Computed values

We ran r2SCAN on the (001) surface of Ca3Ga2O6 [I4/mmm] and found that its surface energy is 1.02 J/m².